Simulation summary

Compound, System, Theory, Remark, Result
bare Al(111), "band of the bend of CH bonded to two C (the 5th highest in wavenumber of 6 such; 3 modes per cell) at the reacting site after the step RuCp2 → Ru(C5H5)* + C5H5*, 1.1 nm² cell", rev-vdW-DF2, such values missed their lab check in r2SCAN+rVV10; the product may have lower forms, harmonic wavenumber (intensity-weighted mean) 820 cm-1
hexagonal lanthanum oxide, "complex formed by interstitial oxygen and a silicon dopant on a lanthanum site, charge -1, at a 4-fold site of O, C1 but nearly Cs symmetry, local vibrational mode: the highest of 5, mainly a stretch of Si-O", RPBE at r²SCAN's lattice, "its lab check passed, but had no case like this; the structure may be metastable in r2SCAN", harmonic wavenumber 877 cm-1
zinc-blende ZnS, "complex formed by interstitial hydrogen and a vacant sulfur site, charge +1, C2v symmetry, local vibrational mode: the 3rd highest of 3, a bend or wag of H across its bonds to Zn and Zn", PBEsol at r²SCAN's lattice, -, "harmonic wavenumber (64-site cell, one k-point) 594 cm-1"
(101)-oriented alpha-cristobalite SiO2 with 4.9 Q3 Si-OH surface sites per nm², "band of the Mo-N stretch of N bonded to two C and Mo (one mode per cell) at the reacting site after the step O-H* + Mo(NtBu)2(NMe2)2 → O-Mo(NtBu)2(NMe2)* + HNMe2, slab model with a cell area of 1.6 nm²", GGA-PBEsol, such values missed their lab check in r2SCAN+rVV10; the product may have lower forms, harmonic wavenumber 575 cm-1
hydroxylated α-Al2O3(0001) surface with 15.3 bridging OH groups per nm², "band of the Mo-F stretch of F bonded to Mo (the higher in wavenumber of 2 such; one mode per cell) at the reacting site after the step O-H* + MoF6 → O-MoF5* + HF, slab model with a cell area of 1.4 nm²", rev-vdW-DF2, such values missed their lab check in r2SCAN+rVV10; the product may have lower forms, harmonic wavenumber 652 cm-1
amorphous InGaZnO4 with a surface OH density of 6.9 nm⁻², "band of the skeletal bend at Al bonded to two Cl and two O (mixed with the In-O stretch of OH bonded to Al and In; one mode per cell) at the reacting site before the step O-H* + O-AlCl2* → (O)2AlCl* + HCl (earlier: AlCl3 monomer binds at O-H and loses Cl as HCl), slab model with a cell area of 1.2 nm²", GGA-PBEsol, "such values missed their lab check in r2SCAN+rVV10; one small patch, and a learned potential made the glass; other bonds also changed, which the equation doesn't show; less sure, as it couples to atoms that were held", harmonic wavenumber 442 cm-1
β-Si3N4(0001) with 6.0 NH2 and 6.0 NH per nm², "band of the scissor of NH2 bonded to Hf and Si (3 modes per cell) at the reacting site after the step N-HfCl3* + N2H4 → N-HfCl2(NHNH2)* + HCl (earlier: HfCl4 binds at N-H and loses Cl as HCl), 1.5 nm² cell", GGA-PBEsol, such values missed their lab check in r2SCAN+rVV10; the product may have lower forms, harmonic wavenumber (intensity-weighted mean) 1493 cm-1
bare Ir(111), "band of the symmetric Ir-C stretch of C bonded to three Ir and O (mixed with the skeletal bend at Ir bonded to C and 9 Ir; skeletal bend at Ir bonded to C, Co and 9 Ir; one mode per cell) at the reacting site after the step CoCp(CO)2 → Co(C5H5)(CO)* + CO*, 1.0 nm² cell", GGA-PBEsol, such values missed their lab check in r2SCAN+rVV10; the product may have lower forms, harmonic wavenumber 403 cm-1